Task: estimate the PET-OMat-S (machine-learned potential) result for the (11-20) surface of MoSiC2 (space group R3m) (7.8 Å film).
Answer: surface energy 1.87 J/m2

Task: estimate the DFT-PBEsol result for a (0 0 1)-oriented surface of Cu4TiS4 (space group I-42m, tetragonal) (thickness t = 20.9 Å).
Answer: surface energy 0.34 J/m2

Q: What does DFT-PBE give for the (110) surface of PdNiGe2 (space group Pmm2) (7.3 Å film)?
A: The surface energy is 0.66 J/m2.

Task: estimate the DFT-PBE result for the (100) surface of HfZrSi2 (space group Pmn21) (3.8 Å film) (remark: doubtful: it includes the strain energy of another functional's geometry).
Answer: surface energy 1.89 J/m2

Q: What does DFT-PBEsol give for the (11-20) surface of w-BN (space group P63mc) (5.1 Å film)?
A: The surface energy is 2.48 J/m2.

Task: estimate the SevenNet-l3i5 (machine-learned potential) result for a (0 0 1)-oriented surface of TiGeSi (space group C2/c, monoclinic) (thickness t = 6.5 Å).
Answer: surface energy 1.47 J/m2

Experiment gives Mo (bcc, Im-3m) a mean surface energy of 2.2 J/m².
Task: estimate the PET-OMat-S (machine-learned potential) result for a (3 1 1)-oriented surface of body-centered cubic Mo (thickness t = 3.8 Å).
Answer: surface energy 2.89 J/m2

Task: estimate the DFT (r2SCAN) result for a (1 0 0)-oriented surface of WMoC (space group I-4m2, tetragonal) (thickness t = 4.3 Å) (remark: doubtful: it includes the strain energy of another functional's geometry).
Answer: surface energy 2.27 J/m2

Task: estimate the CHGNet 0.3.0 (machine-learned potential) result for a (1 0 0)-oriented surface of ordered W0.5Mo0.5 (space group Cmmm, orthorhombic) (thickness t = 9.4 Å).
Answer: surface energy 2.57 J/m2

Task: estimate the MACE-MPA-0 (machine-learned potential) result for a (0 0 1)-oriented surface of BaNi2As2 (space group C2/m, monoclinic) (thickness t = 7.8 Å).
Answer: surface energy 0.57 J/m2

Task: estimate the DFT (LDA) result for a (1 1 0)-oriented surface of CaF2-type CoSi2 (thickness t = 9.4 Å) (remark: doubtful: it includes the strain energy of another functional's geometry).
Answer: surface energy 2.10 J/m2

Task: estimate the DFT-PBEsol result for a (11-20)-oriented surface of In3NAsSb (space group P3m1, trigonal) (thickness t = 4.2 Å) (remark: doubtful: it includes the strain energy of another functional's geometry).
Answer: surface energy 0.23 J/m2

Task: estimate the DFT-PBE result for the (11-20) surface of ZnSiPAs (space group R3m) (9.7 Å film).
Answer: surface energy 0.41 J/m2

Task: estimate the DFT-PBEsol result for a (0 0 1)-oriented surface of CoCuTe4 (space group P21/c, monoclinic) (thickness t = 9.5 Å).
Answer: surface energy 0.54 J/m2

Task: estimate the DFT-PBE result for a (0 1 0)-oriented surface of TiNbB2 (space group Amm2, orthorhombic) (thickness t = 6.6 Å).
Answer: surface energy 3.52 J/m2

Q: What does SevenNet-0 (machine-learned potential) give for the (100) surface of CoNi2Si6 (space group Immm) (7.5 Å film)?
A: The surface energy is 0.96 J/m2.